Calculated properties

thermal ALD of HfSi on Si-terminated HfSi(210) (axes b < c < a) from Hf(N(CH3)2)4, then Si2Cl6, then H2, doses: 10 Pa for 2 s then 100 Pa for 10 s then 100 Pa for 10 s, with 5 s purges by a mean-field microkinetic model on rev-vdW-DF2 (worse than guessing on published processes) (remark: this model missed its lab check; growth from the precursor alone may be false; the model has no sink for the precursor's carbon, so any that stays limits growth; whether it grows is reversed if a metal atom can join or leave the film with one halogen; saturation is unsure, as dense layers rebuild the surface; no growth of HfSi, with solid C favoured; that may be false, as this functional puts deposition too far uphill) -> net Hf growth per cycle (100 °C) 0.00 atoms/nm², net Si growth per cycle (100 °C) 0.011 atoms/nm², net Hf growth per cycle (200 °C) 0.013 atoms/nm², net Si growth per cycle (200 °C) 0.024 atoms/nm²